Formula, Symmetry, Case, Functional, Remark, Result
gas-phase dissociative electron attachment e⁻ + WCp(CO)(NO) → WCp(NO)⁻ + CO, -, -, B2GP-PLYP-D3(BJ)//ωB97X-D3(BJ), not checked against measurements; a ground state's spin is unsure; spin-contaminated, "Eth (thermochemical, 0 K) 1.76 eV"
"clean Si(001)-2×1, with one Ga atom in the nearest like top site that isn't bonded to the site", -, "reaction SiH3CH3(g) → SiH2CH3* + H* (dissociative adsorption) at the two atoms of one dimer (bare Si and bare Si), 2.36 nm² cell", r²SCAN+rVV10, this method missed its lab check on barriers, activation barrier relative to the adsorbed state 0.25 eV; ETS relative to separated reactants -0.25 eV; reverse barrier 2.14 eV
a free-standing (-111) film of 2 cation layers cut from monoclinic (P21/c) HfO2, -, with 4 H2O taken up on each face per 44 Å² cell, r²SCAN+rVV10, not checked against measurements, "expansion (+) or contraction (−) of the 1–2 cation layer spacing relative to bulk (numbering starts at the outermost layer, both faces averaged) -0.3 %"
reaction Ni(tmeda)(CH3)Cl* → Ni(tmeda)Cl* + CH3* on Al/Ni-terminated NiAl(110), -, tmeda: tetramethylethylenediamine, harmonic transition-state theory on optB88-vdW//rev-vdW-DF2, the same calculation in rev-vdW-DF2 missed its lab check on barriers; a bond is so stretched that an adsorbate may be little more than its pieces; the saddle has no imaginary mode on a rigid slab, log10 of the forward rate constant in s⁻¹ at 200 °C 11.8; log10 of the forward rate constant in s⁻¹ at 300 °C 12.0; log10 of the forward rate constant in s⁻¹ at 400 °C 12.2
α-alumina, R-3c, "O self-interstitial paired with an O self-interstitial (O_i–O_i), charge 0, C2 symmetry, local vibrational mode: the 4th highest of 4 found about its light atoms, mostly of atoms other than the defect's O and O", r2SCAN, the structure may be metastable in r2SCAN; may lie within the host's longitudinal optical band, mode KE fraction on an O neighbour at 1.37 Å from the defect O (higher value of 2 such neighbours) 0.23; fractional contribution to the mode kinetic energy from the lesser contributor of 2 oxygen atoms 1.37 Å from the defect's oxygen 0.23; fraction of the mode's kinetic energy on a nearby Al atom (larger contribution of 2 such atoms) 0.12; mode kinetic energy fraction on the smaller contributor of 2 nearby Al atoms 0.11; mode kinetic energy fraction on one of the two defect O atoms 0.03; E_kin(atom)/E_kin(mode) for the other of the two O atoms in the defect 0.02
amorphous oxide with a metal composition of In:Ga:Zn = 1:2:1, -, "O atom (bonded to 2 Ga and 1 Zn; 2.96 Å from the defect) at an O vacancy holding two H (charge 0; as two H on metals; the missing O was bonded to 1 Ga and 3 Zn; nearest metals Zn at 1.7 Å, Zn at 1.9 Å, Zn at 1.9 Å, Ga at 2.4 Å and In at 3.5 Å)", r2SCAN, not checked against measurements; a learned potential made the glass; includes a lasting rearrangement of the glass; with the core hole its sign may differ, initial-state O 1s binding energy relative to the average for oxygen in the defect-free film 0.33 eV; initial-state chemical shift of the O 1s XPS binding energy from the same atom's defect-free value -0.03 eV
CO on the mixed aluminum/rhodium-terminated RhAl (110) surface, -, -, r²SCAN+rVV10//rev-vdW-DF2, the same calculation in rev-vdW-DF2 missed its lab check, "energy of adsorption (negative = exothermic) -2.06 eV; formation energy relative to CH4(g), H2O(g) and H2(g) 1.01 eV"
beta-gallium oxide, C2/m, "Ag-for-Ga substitution (AgGa), 6-fold O-coordinated Ga site, mean distance 2.00 Å, total magnetic moment 1 μB for q = -1 and 0 μB for q = -2", HISS, "such barriers missed their lab check, and real ones can be far lower", "classical barrier for electron capture at charge state -1 (configuration-coordinate diagram) 0.00 eV; non-radiative electron-capture barrier by Marcus theory, starting from charge state -1 0.00 eV"
OH-terminated α-cristobalite SiO2(101) with 4.9 single Si-OH groups per nm², -, "band of the rock of CH2 bonded to C and N (mixed with the rock of CH3 bonded to C; the lower in wavenumber of 2 such; 2 modes per cell) at the reacting site after the step O-H* + Hf(NEtMe)4 → O-Hf(NEtMe)3* + HNEtMe, in-plane cell area of 1.6 nm²", rev-vdW-DF2, such values missed their lab check in r2SCAN+rVV10; the product may have lower forms, intensity-weighted mean harmonic frequency 776 1/cm
bare W(110) versus amorphous SiO2 with 4.1 OH per nm², -, "initial uptake of (cyclopentadienyl)tris(dimethylamido)hafnium after the inhibitor 3-hexyne (100 Pa; a full layer wherever it stays), precursor at 10 Pa", transition-state theory on rev-vdW-DF2//r²SCAN+rVV10 (no better than guessing on published processes), "this method missed its lab check on sticking probabilities; first steps on ideal surfaces, not a film's selectivity; one patch of a glass that a learned potential made; the slab has a lower form; this approach missed its lab check on selectivity; uptake on W(110) may be too low", log10 of the uptake rate ratio of W(110) to SiO2 at 150 °C -34.4; log10 of the uptake rate ratio of W(110) to SiO2 at 250 °C -29.9; log10 of the uptake rate ratio of W(110) to SiO2 at 350 °C -26.8
4H-silicon carbide, P6_3mc, "F-for-C substitution paired with a Si-site vacancy (FC–VSi), hk configuration, Si(h) and C(k) sites, total magnetic moment 1 μ_B for q = +2 and 2 μ_B for q = +1", HISS, may be a broken-symmetry spin state; such values missed their lab check, "structural relaxation energy of the q = +2 state from the atomic positions of the q = +1 state 0.30 eV; Huang–Rhys factor S for relaxation in charge state +2 from the geometry of charge state +1 4.6; ħω_eff, charge state q = +2, along the +2/+1 configuration coordinate 55 meV; structural relaxation energy of the q = +1 state from the atomic positions of the q = +2 state 0.30 eV; Huang–Rhys factor S for relaxation in charge state +1 from the geometry of charge state +2 4.5; ħω_eff, charge state q = +1, along the +2/+1 configuration coordinate 55 meV"
vitreous Si2N2O, -, "reaction Si-O + NH3 → Si-NH2 + H-O of one molecule with one Si-O bond, one representative site, d(Si–O) = 1.61 Å, ∠Si–O–Si = 122°, attacked Si bound to 3 O + 1 N, leaving O to 2 Si", rev-vdW-DF2 on r²SCAN+rVV10 geometries, the same calculation in r2SCAN+rVV10 missed its lab check on reaction energies; a learned potential made the glass; other bonds change too; the attacked bond doesn't fully break, energy of the product minus that of the free molecule plus the empty glass 1.83 eV
the gas-phase reaction TiI3 → TiI2 + I, -, -, RPBE//PBE0-D3(BJ), not checked against measurements, reaction enthalpy ΔrH at T = 298 K 286.1 kJ mol⁻¹
wurtzite-type AlN with chromium substituted on 33.3% of the cation sites, -, "fully relaxed, one Al32Cr16N48 SQS, uniform switching through the layered hexagonal (P6_3/mmc) structure", r²SCAN+rVV10, an electronic state is unsure, transition-state cell volume normalised by the number of cation sites 20.46 Å³; axial ratio c/a of the saddle-point configuration 1.317
gaseous ethyldimethylamine (NEtMe2), -, "C atom (bonded to 3 H and C), isolated molecule", RPBE ΔSCF on r²SCAN+rVV10 geometries, -, "C 1s ionization potential (IP, relative to vacuum, aligned to one experimental line) 290.47 eV; EB(C 1s) − EB(C 1s of C bonded to 4 H in gas-phase CH4) -0.37 eV"
electron-impact fragmentation of ZrCl2Br2 gas into the cation ZrClBr2⁺ and the atomic anion Cl⁻, -, -, CCSD(T)//ωB97X-D3(BJ), not checked against measurements, "Eth (thermochemical, 0 K) 9.11 eV"